antiferrodistortive strontium titanium trioxide, substitutional cobalt on the titanium site, net spin 3 μB at charge 0 and 4 μB at charge -1, in a metastable form at charge 0 / r²SCAN (remark: the spin is unsure; a lower electronic state was found; depends on the cell's size; the host itself traps this carrier about as well; may include a distortion of the host itself; this method missed its lab check) / charge-state transition level (1-/0) referenced to the VBM 0.71 eV / charge-state transition level (1-/0) under the CBM 1.59 eV
germanium-I, oxygen interstitial neighboring nitrogen at a substitutional site, net spin 0 μB at charge +1 and 1 μB at charge 0 / DD-r2SCAN / charge-state transition level (0/1+) referenced to the VBM 0.13 eV / charge-state transition level (0/1+) under the CBM 0.58 eV
(Y_MoV_Te) pair in suspended monolayer 2H-MoTe2 / HSE (remark: such values missed their lab check) / charge-state transition level (2-/1-) referenced to the VBM 1.42 eV / charge-state transition level (2-/1-) under the CBM 0.15 eV / (-1/-2) charge transition level relative to the vacuum level -3.80 eV
ordered In0.25Al0.75P (space group P-43m), substitutional bismuth on the aluminum site, an ordered alloy / G0W0@r2SCAN + r2SCAN relaxation energies (remark: spin-orbit coupling matters here, and is left out; the host's gap may be too narrow; not converged with the cell's size; not checked against measurements) / charge-state transition level (1+/2+) referenced to the VBM 0.66 eV / charge-state transition level (0/1+) referenced to the VBM 1.22 eV
baddeleyite (zirconium(IV) oxide), native oxygen interstitial, net spin 1 μB at charge -1 and 0 μB at charge -2 / DD-r2SCAN (remark: one charge is never the lowest (negative U)) / charge-state transition level (2-/1-) referenced to the VBM 2.45 eV / charge-state transition level (2-/1-) under the CBM 3.56 eV
an adatom of Cl on free-standing monolayer GaTe / rev-vdW-DF2 (remark: such values missed their lab check) / charge-state transition level (0/1+) referenced to the VBM 0.29 eV / charge-state transition level (0/1+) under the CBM 1.16 eV / (+1/0) charge transition level relative to the vacuum level -5.21 eV / charge-state transition level (1-/0) referenced to the VBM 0.64 eV / charge-state transition level (1-/0) under the CBM 0.81 eV / (0/-1) charge transition level relative to the vacuum level -4.85 eV
theta-aluminum(III) oxide, substitutional fluorine on the oxygen site, on the O site with 3 Al neighbours at a mean 1.79 Å, net spin 0 μB at charge +1 and 1 μB at charge 0, in a metastable form at charge +1 / DD-r2SCAN (remark: one charge is never the lowest (negative U)) / charge-state transition level (0/1+) referenced to the VBM 7.17 eV / charge-state transition level (0/1+) under the CBM 1.48 eV
a-SiOₓ with x = 1.75 and one extra Mo atom, mean over cells' lowest sites / PBEsol on r2SCAN geometries (remark: not checked against measurements; the glass is a bond-switching model) / charge-state transition level (1+/2+) referenced to the VBM 0.77 eV / charge-state transition level (0/1+) referenced to the VBM 1.66 eV
beta-Ga2O3 (space group C2/m), C on O's site next to a vacancy of O, on the O site with 3 Ga neighbours at a mean 1.91 Å and the O site with 4 Ga neighbours at a mean 2.01 Å, net spin 1 μB at charge +1 and 0 μB at charge 0, in a metastable form at charge 0 / DD-r2SCAN (remark: one charge is never the lowest (negative U)) / charge-state transition level (0/1+) referenced to the VBM 4.70 eV / charge-state transition level (0/1+) under the CBM 0.84 eV
Aurivillius-phase SrBi2Ta2O9 (space group Cmc21), interstitial Mn / HSE (remark: a lower state may be missing; less sure for a partly filled d or f shell; an unsure finite-size correction; the carriers may be the host's own; a charge may not be stable; the host's gap is unsure; this method missed its lab check) / charge-state transition level (5+/7+) referenced to the VBM 0.34 eV / charge-state transition level (5+/7+) under the CBM 3.42 eV
zircon-type ZrSiO4, chlorine interstitial / G0W0@r2SCAN + r2SCAN relaxation energies (remark: a lower state may be missing; the host's gap may be too narrow; not converged with the cell's size; not checked against measurements) / charge-state transition level (1-/1+) referenced to the VBM 2.84 eV
excess Mo atom in non-crystalline ZrO2, mean over cells' lowest sites / PBEsol on r2SCAN geometries (remark: not checked against measurements; a learned potential made the glass; charge or spin leaves the guest in some cells) / charge-state transition level (2+/3+) referenced to the VBM 2.62 eV